## orthorhombic ScNiSi (space group Pnma)
r2SCAN results
plasma frequency: 3.4 eV
Fermi velocity v_F (rms): 0.39 ×10⁶ m/s
electronic density of states N(E_F) for both spin directions: 0.43 per eV per atom
electron-phonon coupling parameter λ_ep: 0.36
electron-phonon coupling parameter for transport: 0.38
energy below which phonons contribute 50% of the transport coupling constant λ_tr: 20 meV

## hexagonal Zr₂NiAsP (space group P6₃/mmc)
r2SCAN results
Drude plasma frequency in the a direction: 2.2 eV
plasma frequency ω_p along c: 2.5 eV

## hexagonal CoRu₃ (space group P6̄m2)
PBEsol results
ω_p for majority-spin electrons: 4.8 eV
majority-spin electronic density of states N_↑(E_F): 0.37 per eV per atom
majority-spin electron–phonon coupling constant λ: 0.37
spin-resolved λ_tr for the majority channel: 0.44
minority-spin plasma energy: 5.3 eV
minority-spin DOS at E_F: 0.48 per eV per atom

## Sr3Mg3In8 (space group Immm)
r2SCAN results
plasma frequency: 3.6 eV
Fermi velocity v_F (rms): 0.65 ×10⁶ m/s
electronic density of states N(E_F) for both spin directions: 0.33 per eV per atom
electron-phonon coupling parameter λ_ep: 0.38
electron-phonon coupling parameter for transport: 0.38
energy below which phonons contribute 50% of the transport coupling constant λ_tr: 9.5 meV

## cubic Hf₄BN₃ (space group Pm3̄m)
r2SCAN results
plasma frequency: 5.8 eV
Fermi velocity v_F (rms): 0.77 ×10⁶ m/s
electronic density of states N(E_F) for both spin directions: 0.26 per eV per atom
electron-phonon coupling parameter λ_ep: 0.60
electron-phonon coupling parameter for transport: 0.74
energy below which phonons contribute 50% of the transport coupling constant λ_tr: 20 meV

## tetragonal DyMgSn (space group I4/mmm)
r2SCAN results
plasma frequency: 3.2 eV
Fermi velocity v_F (rms): 0.53 ×10⁶ m/s
ħω_ln: 14 meV
α²F(ω)/ω-weighted RMS phonon energy: 16 meV
EPC constant λ × second moment of the phonon energy ⟨ω²⟩: 56 meV²
phonon energy ħω where cumulative λ(ω) reaches λ/2: 15 meV

## breithauptite (NiSb) (space group P63/mmc)
r2SCAN results
plasma frequency: 6.4 eV
Fermi velocity v_F (rms): 0.82 ×10⁶ m/s
electronic density of states N(E_F) for both spin directions: 0.41 per eV per atom
electron-phonon coupling parameter λ_ep: 0.28
electron-phonon coupling parameter for transport: 0.31
energy below which phonons contribute 50% of the transport coupling constant λ_tr: 14 meV

## orthorhombic Mo₂C (space group Pbcn)
r2SCAN results
Drude plasma frequency in the a direction: 4.9 eV
ħω_p,b: 4.1 eV
plasma frequency ω_p along c: 5.0 eV

## tetragonal Hf₂Si (space group I4/mcm)
PBEsol + SOC results
plasma frequency: 3.5 eV
Fermi velocity v_F (rms): 0.44 ×10⁶ m/s
electronic density of states N(E_F) for both spin directions: 0.44 per eV per atom
electron-phonon coupling parameter λ_ep: 0.24
electron-phonon coupling parameter for transport: 0.27
energy below which phonons contribute 50% of the transport coupling constant λ_tr: 15 meV

## hexagonal MoAl₅ (space group P6₃22)
r2SCAN results
plasma frequency: 3.8 eV
Fermi velocity v_F (rms): 0.72 ×10⁶ m/s
electronic density of states N(E_F) for both spin directions: 0.16 per eV per atom
electron-phonon coupling parameter λ_ep: 0.16
electron-phonon coupling parameter for transport: 0.16
energy below which phonons contribute 50% of the transport coupling constant λ_tr: 29 meV

## Y2Mg2Ru (space group I4/mmm)
r2SCAN results
Drude plasma frequency in the a direction: 4.2 eV
plasma frequency ω_p along c: 5.1 eV

## L12 Cu₃Al (space group Pm3̄m)
r2SCAN results
plasma frequency: 9.0 eV
Fermi velocity v_F (rms): 1.15 ×10⁶ m/s
electronic density of states N(E_F) for both spin directions: 0.28 per eV per atom
electron-phonon coupling parameter λ_ep: 0.28
electron-phonon coupling parameter for transport: 0.30
energy below which phonons contribute 50% of the transport coupling constant λ_tr: 17 meV